Within HSE06, a (001) film of RhPt3In (about 8 Å thick ({110} on the underlying tetragonal axes), with Cd for the outermost In) is found to have a theoretical VBM–CBM gap of 0.00 eV.

Within HSE06, a (001)-oriented surface of GeO$_{6}$Si$_{2}$ in C2/c, No. 15 (9.0 Å thin film) is found to have a theoretical VBM–CBM gap of 4.15 eV.

Within HISS, a (11$\bar{2}$0)-oriented surface of YCuP (yttrium copper phosphide) in P$\bar{6}$m2, No. 187 (5.8 Å thin film) is found to have a theoretical VBM–CBM gap of 0.00 eV.

Within GGA-PBEsol, Co$_{2}$In$_{2}$SnBi intermetallic in Cm, No. 8 is found to have a theoretical VBM–CBM gap of 0.00 eV.

AgGa$_{3}$La$_{2}$Pd$_{2}$Pt$_{2}$ in I2$_{1}$2$_{1}$2$_{1}$, No. 24 was studied in GGA-PBEsol, where its theoretical VBM–CBM gap equals 0.00 eV.

The (110) surface of TaNbVW in F-43m (4.5 Å film) was studied in r2SCAN+SOC, where its theoretical VBM–CBM gap equals 0.00 eV.

Within HSEsol, a (010)-oriented surface of WMo$_{2}$Ge$_{6}$ (tungsten molybdenum germanide) in Immm, No. 71 (16.4 Å thin film) is found to have a theoretical VBM–CBM gap of 0.00 eV.

Within r2SCAN+SOC, a (110)-oriented surface of Ba$_{2}$Zn intermetallic in I4/mmm, No. 139 (14.3 Å thin film) is found to have a theoretical VBM–CBM gap of 0.00 eV.